compound & space group & case & functional & result \\
\hline
Zn3Sn2SiO9 & C2 & - & r2SCAN & mean electron effective mass 0.34 electron masses \\
Sr2Cu2HfSe5 & C2/m & (010) surface, 4.0 Å film & rev-vdW-DF2 & theoretical smallest direct gap 1.809 eV \\
cubic neptunium oxide NpO & Fm$\bar{3}$m & - & PBEsol & lattice constant a 4.787 Å; density 15.32 g/cm³; mean distance to the nearest neighbour 2.394 Å; mean distance from O to its 6 nearest neighbours 2.394 Å \\
1T-TiS2 & P-3m1 & Ge substituting for S, 1 in 18 & HSE06 & theoretical gap between filled and empty levels 0.000 eV \\